Computed values

CaZn(SeCN)₄ (space group I-4, #82) / DFT-r2SCAN / crystallographic density Dx: 2.75 g/cc / signed distance to the hull of all other phases (positive above): 347 meV/atom / energy of cohesion: 4.63 eV per atom
Li₂CaSnS₄ (space group I-42m, #121) / DFT-PBEsol / crystallographic density Dx: 3.04 g/cc
Pb₂ThGe₂O₈ (space group R-3m, #166) / r2SCAN+rVV10 / crystallographic density Dx: 8.38 g/cc / signed distance to the hull of all other phases (positive above): 115 meV/atom / energy of cohesion: 5.50 eV per atom
Sr₂MgH₆ (space group P-3m1, #164) / r2SCAN+rVV10 / crystallographic density Dx: 3.18 g/cc / signed distance to the hull of all other phases (positive above): -1 meV/atom / energy of cohesion: 2.76 eV per atom
inverse perovskite LiSrH3 (space group Pm-3m) / DFT-r2SCAN / crystallographic density Dx: 2.96 g/cc / signed distance to the hull of all other phases (positive above): -23 meV/atom / energy of cohesion: 2.68 eV per atom [lab value: density 2.877 g/cm³ (perovskite, X-ray powder diffraction)]
KCuS (space group Pnma, #62) / DFT-r2SCAN / crystallographic density Dx: 2.54 g/cc / signed distance to the hull of all other phases (positive above): -7 meV/atom / energy of cohesion: 3.43 eV per atom
Cs₅Hg₆Sn₅F₂₉ (space group P2/m, #10) / DFT-r2SCAN / crystallographic density Dx: 5.70 g/cc / signed distance to the hull of all other phases (positive above): 18 meV/atom / energy of cohesion: 3.57 eV per atom
SrSn₂Bi₂ (space group R-3m, #166) / DFT-r2SCAN / crystallographic density Dx: 7.16 g/cc / signed distance to the hull of all other phases (positive above): 61 meV/atom / energy of cohesion: 2.94 eV per atom / N(EF): 0.04 per eV per atom
La3Bi3Te2 (space group I4/mmm) / DFT-r2SCAN / crystallographic density Dx: 7.79 g/cc / signed distance to the hull of all other phases (positive above): 52 meV/atom / energy of cohesion: 4.24 eV per atom / N(EF): 0.23 per eV per atom
MoMnRh2 (space group Pmma) / DFT-r2SCAN / crystallographic density Dx: 10.46 g/cc / signed distance to the hull of all other phases (positive above): 17 meV/atom / energy of cohesion: 5.22 eV per atom / N(EF): 0.63 per eV per atom
PtUO4 (space group C2/m) / DFT-r2SCAN / crystallographic density Dx: 9.18 g/cc / signed distance to the hull of all other phases (positive above): 55 meV/atom / energy of cohesion: 6.02 eV per atom
zinc-blende BeTe / r2SCAN+rVV10 / crystallographic density Dx: 5.03 g/cc / signed distance to the hull of all other phases (positive above): -460 meV/atom / energy of cohesion: 3.64 eV per atom [lab value: density 5.09 g/cm³, cohesive energy 661 kJ/mol (heats of formation)]
Tl₂TeO₃ (space group Cm, #8) / r2SCAN+rVV10 / crystallographic density Dx: 7.79 g/cc / energy of cohesion: 3.62 eV per atom
MoTe₄Br (space group P-1, #2) / r2SCAN+rVV10 / crystallographic density Dx: 6.22 g/cc / signed distance to the hull of all other phases (positive above): -12 meV/atom / energy of cohesion: 3.20 eV per atom
Ti3O4 (space group I4/mmm) / DFT-PBEsol / crystallographic density Dx: 5.06 g/cc / N(EF): 0.31 per eV per atom
PtAsS (space group P-6m2, #187) / DFT-r2SCAN / crystallographic density Dx: 4.52 g/cc / signed distance to the hull of all other phases (positive above): 571 meV/atom / energy of cohesion: 3.78 eV per atom / N(EF): 0.34 per eV per atom
MgFe₂B₂ (space group I4/mmm, #139) / DFT-PBEsol / crystallographic density Dx: 5.36 g/cc / N(EF): 0.52 per eV per atom
YAl₄B (space group P6/mmm, #191) / DFT-PBE / crystallographic density Dx: 3.47 g/cc / signed distance to the hull of all other phases (positive above): 196 meV/atom / energy of cohesion: 4.18 eV per atom / N(EF): 0.38 per eV per atom
cubic CsCaBr₃ / DFT-r2SCAN / crystallographic density Dx: 3.68 g/cc / signed distance to the hull of all other phases (positive above): -16 meV/atom / energy of cohesion: 3.61 eV per atom [lab value: CsCaBr3 (Pm-3m): density 3.72 g/cm³ (Eu2+-doped)]
LaScN2 (space group R-3m) / r2SCAN+rVV10 / crystallographic density Dx: 5.99 g/cc / signed distance to the hull of all other phases (positive above): 188 meV/atom / energy of cohesion: 6.24 eV per atom
MgNi (space group P4/mmm, #123) / DFT-r2SCAN / crystallographic density Dx: 5.04 g/cc / signed distance to the hull of all other phases (positive above): 59 meV/atom / energy of cohesion: 3.27 eV per atom / N(EF): 0.36 per eV per atom
LaSbTe (space group P4/nmm, #129) / r2SCAN+rVV10 / crystallographic density Dx: 6.89 g/cc / signed distance to the hull of all other phases (positive above): 13 meV/atom / energy of cohesion: 4.64 eV per atom / N(EF): 0.15 per eV per atom
CsZnAlS₃ (space group Amm2, #38) / DFT-r2SCAN / crystallographic density Dx: 3.58 g/cc / signed distance to the hull of all other phases (positive above): 55 meV/atom / energy of cohesion: 3.75 eV per atom
V₂MoRh₉ (space group R3m, #160) / DFT-r2SCAN / crystallographic density Dx: 11.40 g/cc / signed distance to the hull of all other phases (positive above): 6 meV/atom / energy of cohesion: 5.69 eV per atom / N(EF): 0.60 per eV per atom